At the r2SCAN level, a boron interstitial defect (Bᵢ) in Si (silicon) (net charge +1 e) (remark: such values missed their lab check; one k-point can split like atoms by about 0.3 eV; the frozen core may make Si's shifts 10 to 20% too large) shows a Si 2p E_B(defective) − E_B(pristine) in the initial-state picture for an atom 1.0 Å from the defect centre of 1.40 eV, a mean initial-state Si 2p binding energy shift of 3 atoms at 2.2 Å from the defect centre, relative to the pristine crystal of 0.91 eV, an initial-state Si 2p BE shift vs. pristine bulk (one atom at 3.1 Å from the defect center, lower-valued of 2 distinct environments there) of 0.53 eV, an average initial-state Si 2p core-level shift (CLS, binding-energy scale) from pristine bulk for 3 atoms in the shell 3.1 Å from the defect center, higher in value of the shell's 2 environments of 0.70 eV, a mean initial-state Si 2p binding energy shift of 3 atoms at 3.7 Å from the defect centre, relative to the pristine crystal of 0.46 eV and a Si 2p E_B(defective) − E_B(pristine) in the initial-state picture for an atom 4.0 Å from the defect centre of 0.35 eV. At the r2SCAN level, C on O's site next to C on O's site in α-quartz SiO2 (P3221) (charge 0) (remark: such values missed their lab check; the frozen core may make Si's shifts 10 to 20% too large) shows a mean initial-state Si 2p binding energy shift of 2 atoms at 1.9 Å from the defect centre, relative to the pristine crystal of -0.26 eV, a Si 2p E_B(defective) − E_B(pristine) in the initial-state picture for an atom 2.6 Å from the defect centre of -0.46 eV, a Si 2p E_B(defective) − E_B(pristine) in the initial-state picture for an atom 3.1 Å from the defect centre of -0.05 eV, a Si 2p E_B(defective) − E_B(pristine) in the initial-state picture for an atom 4.7 Å from the defect centre of 0.18 eV and a Si 2p E_B(defective) − E_B(pristine) in the initial-state picture for an atom 5.9 Å from the defect centre of 0.17 eV. According to r2SCAN, Si on N's site next to Si on N's site in beta-Si3N4 (P63/m) (charge 0, on the N site with 3 Si at 1.73 Å) (remark: such values missed their lab check; the frozen core may make Si's shifts 10 to 20% too large) has a mean initial-state Si 2p binding energy shift of 2 atoms at 1.1 Å from the defect centre, relative to the pristine crystal of -3.54 eV, a mean initial-state Si 2p binding energy shift of 6 atoms at 2.6 Å from the defect centre, relative to the pristine crystal of -0.70 eV and a Si 2p E_B(defective) − E_B(pristine) in the initial-state picture for an atom 4.7 Å from the defect centre of 0.25 eV. According to r2SCAN, a fluorine-on-carbon substitution complexed with a fluorine interstitial defect (F(C)–Fᵢ) in 4H-silicon carbide (#186) (4H host, defect of charge +2 at the C site having 4 Si atoms 1.89 Å away) (remark: such values missed their lab check; the frozen core may make Si's shifts 10 to 20% too large) has a mean initial-state Si 2p binding energy shift of 4 atoms at 2.2 Å from the defect centre, relative to the pristine crystal of 1.81 eV, a Si 2p E_B(defective) − E_B(pristine) in the initial-state picture for an atom 3.1 Å from the defect centre of 1.03 eV and a Si 2p E_B(defective) − E_B(pristine) in the initial-state picture for an atom 3.7 Å from the defect centre of 0.74 eV. According to r2SCAN, a fluorine-on-oxygen substitution complexed with a hydrogen interstitial defect (F(O)–Hᵢ) in sinoite (disilicon dinitride oxide) (net charge -2 e) (remark: such values missed their lab check; the frozen core may make Si's shifts 10 to 20% too large) has a Si 2p E_B(defective) − E_B(pristine) in the initial-state picture for an atom 1.0 Å from the defect centre of -2.07 eV, a Si 2p E_B(defective) − E_B(pristine) in the initial-state picture for an atom 1.9 Å from the defect centre of -2.22 eV, a mean initial-state Si 2p binding energy shift of 2 atoms at 3.2 Å from the defect centre, relative to the pristine crystal of -1.48 eV and a Si 2p E_B(defective) − E_B(pristine) in the initial-state picture for an atom 3.3 Å from the defect centre of -1.51 eV. At the r2SCAN level, a silicon interstitial (Siᵢ) in zincblende Si₀.₅Ge₀.₅ (0 charge state in the ordered alloy) (remark: such values missed their lab check; one k-point can split like atoms by about 0.3 eV; the frozen core may make Si's shifts 10 to 20% too large) shows a Si 2p E_B(defective) − E_B(pristine) in the initial-state picture for an atom 4.1 Å from the defect centre of -0.09 eV and a Si 2p E_B(defective) − E_B(pristine) in the initial-state picture for an atom 4.2 Å from the defect centre of -0.07 eV.